Simulation summary

crystal	case	functional	remark	result
amorphous Si3N4 with 4.3 NH2 and 4.3 NH per nm²	reaction N-H* + Ru(tmm)(CO)3 → N-Ru(CO)3(tmm·H)* (Ru(tmm)(CO)3 = tricarbonyl(trimethylenemethane)ruthenium) at a full inhibitor layer of 2,2,6,6-tetramethyl-3,5-heptanedione (enol) (bound by Hthd + NH2* → C11H19O2* + NH3; 1.7 per nm²), less one molecule per cell,, 1.16 nm² cell	rev-vdW-DF2//r2SCAN+rVV10	not checked against measurements; from a constrained structure, not a true saddle; its edge-sharing tetrahedra may be unusually reactive; one patch of a glass that a learned potential made; the reference layer relaxed to a lower form; the slab has a lower form; the true top may be higher	saddle-point energy relative to the isolated reactants 0.50 eV; activation barrier relative to the adsorbed state 1.12 eV; inhibitor-induced shift in transition-state energy (inhibited minus uninhibited surface, each at its best site) 0.11 eV
amorphous Al2O3 with 7.2 OH per nm²	reaction MoCl5 → MoCl4* + Cl* at a full inhibitor layer of CF3C2H4SH (bound by CF3C2H4SH + OH* → C3H4SF3* + H2O; 2.7 per nm²), less one molecule per cell,, 1.11 nm² cell	rev-vdW-DF2//r2SCAN+rVV10	not checked against measurements; from a constrained structure, not a true saddle; one patch of a glass that a learned potential made; the slab has a lower form	saddle-point energy relative to the isolated reactants -0.35 eV; activation barrier relative to the adsorbed state 1.41 eV; inhibitor-induced shift in transition-state energy (inhibited minus uninhibited surface, each at its best site) 1.06 eV
clean (110) facet of W	reaction Ru(EtCp)2 → C14H17Ru* + H* (by C-H scission; Ru(EtCp)2 = bis(ethylcyclopentadienyl)ruthenium), supercell area of 1.13 nm²	r2SCAN+rVV10	this method missed its lab check on barriers; crowded by its periodic images	saddle-point energy relative to the isolated reactants -4.02 eV
organosilicate glass (SiCOH) with one methyl group to each Si (modelled as Si22C22O33H66)	reaction Si-CH3 + HF → Si-F + CH4 of one molecule with one Si-CH3 bond, mean over 3 typical bonds	r2SCAN+rVV10	barely checked against measurements; the glass is a bond-switching model; probably about 0.2 eV too low, to judge by coupled cluster on molecules	E_TS (vs. free gas + empty glass) 1.41 eV; ΔE‡ relative to the molecule's lowest minimum beside the bond 1.91 eV
clean (0001) facet of Ru	reaction [C4H10O3P]H* + Hf(MeCp)2Me(OMe) → [C4H10O3P]Hf(MeCp)2(OMe)* + CH4 (Hf(MeCp)2Me(OMe) = methoxo(methyl)bis(methylcyclopentadienyl)hafnium) at a full inhibitor layer of butylphosphonic acid (bound by BuPO3H2 → PC4H10O3* + ½ H2; 5.7 per nm²), less one molecule per cell,, supercell area of 1.57 nm²	r2SCAN+rVV10	not checked against measurements; from a constrained structure, not a true saddle; the reference layer relaxed to a lower form	saddle-point energy relative to the isolated reactants 3.35 eV; activation barrier relative to the adsorbed state 4.10 eV
amorphous HfO2 with 6.7 OH/nm²	reaction Hf(NMe2)4 → HfC8H24N4(H)* (in which the surface's O-H bond parts, with what it took from the surface in brackets; Hf(NMe2)4 = tetrakis(dimethylamido)hafnium) at a full inhibitor layer of iodoethane (bound by EtI → C2H5* + I*; 1.7 per nm²), supercell area of 1.19 nm²	optB88-vdW//r2SCAN+rVV10	not checked against measurements; from a constrained structure, not a true saddle; one patch of a glass that a learned potential made; other bonds change too	saddle-point energy relative to the isolated reactants -1.15 eV; inhibitor-induced shift in transition-state energy (inhibited minus uninhibited surface, each at its best site) 1.12 eV
hydroxylated m-ZrO2(-111) with 4.5 × 10¹⁴ bridging OH/cm²	reaction [C4H8O]H* + HfCl4 → [C4H8O]HfCl3* + HCl at a full inhibitor layer of butanal (bound by butanal + H* → C4H9O*; 3.0 per nm²), supercell area of 1.33 nm²	rev-vdW-DF2//r2SCAN+rVV10	not checked against measurements; an unconfirmed saddle	saddle-point energy relative to the isolated reactants -0.91 eV; activation barrier relative to the adsorbed state 0.24 eV
amorphous SiO2 with 4.1 OH/nm²	reaction O-H* + RuO4 → O-RuO3(OH)* at a full inhibitor layer of 2,2,6,6-tetramethyl-3,5-heptanedione (enol) (bound by Hthd + OH* → C11H19O2* + H2O; 1.4 per nm²), less one molecule per cell,, supercell area of 1.45 nm²	HSE06-D3(BJ)//r2SCAN+rVV10	not checked against measurements; its electronic state is in doubt; one patch of a glass that a learned potential made; the slab has a lower form	saddle-point energy relative to the isolated reactants 0.88 eV; activation barrier relative to the adsorbed state 1.48 eV; inhibitor-induced shift in transition-state energy (inhibited minus uninhibited surface, each at its best site) 0.08 eV; final-state energy with products adsorbed, relative to reactants at infinite separation 0.70 eV
amorphous Ta2O5 with 4.7 OH/nm²	reaction [C2H3O2]H* + HfCl4 → [C2H3O2]HfCl3* + HCl at a full inhibitor layer of acetic acid (bound by AcOH + OH* → C2H3O2* + H2O; 3.9 per nm²), supercell area of 1.27 nm²	HSE06-D3(BJ)//r2SCAN+rVV10	not checked against measurements; an unconfirmed saddle; one patch of a glass that a learned potential made; the slab has a lower form	saddle-point energy relative to the isolated reactants -0.49 eV; activation barrier relative to the adsorbed state 1.47 eV
clean (110) facet of Mo	reaction [C5H4N]* + Hf(NMe2)4 → NMe2* + [C5H4N]Hf(NMe2)3* (Hf(NMe2)4 = tetrakis(dimethylamido)hafnium) at a full inhibitor layer of pyridine (bound by pyridine → C5H4N* + ½ H2; 4.6 per nm²), less one molecule per cell,, supercell area of 1.54 nm²	r2SCAN+rVV10	not checked against measurements; from a constrained structure, not a true saddle	saddle-point energy relative to the isolated reactants 0.64 eV; activation barrier relative to the adsorbed state 1.37 eV
O-terminated TiN(111) with 1 ML O on the sites of the next N layer and H on 1/3 of the O atoms	reaction O-H* + MoO2Br2 → O-MoO2Br* + HBr, supercell area of 0.93 nm²	RPBE//r2SCAN+rVV10	r2SCAN+rVV10 missed its lab check on barriers; the path was followed in a higher electronic state	saddle-point energy relative to the isolated reactants 1.08 eV
hydrogenated amorphous silicon carbon nitride (SiCN:H) with 39 at.% H (model composition Si36N22C28H54)	reaction Si-H + HCl → Si-Cl + H2 of one molecule with one Si-H bond, for a representative 1.49 Å bond between the Si under attack (bound to 1 H, 2 N, 1 C) and the leaving-group H (bound to 1 Si)	rev-vdW-DF2 on r2SCAN+rVV10 geometries	barely checked against measurements; the glass is a bond-switching model; probably about 0.2 eV too low, to judge by coupled cluster on molecules	E_TS (vs. free gas + empty glass) 1.18 eV; ΔE‡ relative to the molecule's lowest minimum beside the bond 1.44 eV
organosilicate glass (SiCOH) with one methyl group to three Si (modelled as Si30C10O55H30)	reaction Si-CH3 + H2 → Si-H + CH4 of one molecule with one Si-CH3 bond, mean over 3 typical bonds	r2SCAN+rVV10	barely checked against measurements; the glass is a bond-switching model; probably about 0.2 eV too low, to judge by coupled cluster on molecules	E_TS (vs. free gas + empty glass) 2.92 eV; ΔE‡ relative to the molecule's lowest minimum beside the bond 2.97 eV
clean (111) facet of Cu	reaction Hf(MeCp)2Me(OMe) → Hf(MeCp)2(OMe)* + Me* (Hf(MeCp)2Me(OMe) = methoxo(methyl)bis(methylcyclopentadienyl)hafnium) at a full inhibitor layer of butylphosphonic acid (bound by BuPO3H2 → PC4H10O3* + ½ H2; 5.4 per nm²), supercell area of 1.48 nm²	optB88-vdW//r2SCAN+rVV10	not checked against measurements; a surface atom is drawn up, over an unknown barrier; from a constrained structure, not a true saddle; the inhibitors move aside, over an unknown barrier; the top may be a constrained point on the way into the layer	saddle-point energy relative to the isolated reactants 2.21 eV; inhibitor-induced shift in transition-state energy (inhibited minus uninhibited surface, each at its best site) 2.61 eV
P2O5-SiO2 glass with an atomic ratio Si:P of 8:1 (model composition Si32P4O74)	reaction Si-O + HCl → Si-Cl + H-O of one molecule with one Si-O bond, scission of a representative 1.62 Å bond, with 4 O around the attacked silicon and 2 Si subtending 141° at the leaving oxygen	rev-vdW-DF2 on r2SCAN+rVV10 geometries	barely checked against measurements; the glass is a bond-switching model; other bonds change too; probably about 0.2 eV too low, to judge by coupled cluster on molecules; the highest of 2 saddles	E_TS (vs. free gas + empty glass) 1.59 eV; ΔE‡ relative to the molecule's lowest minimum beside the bond 1.35 eV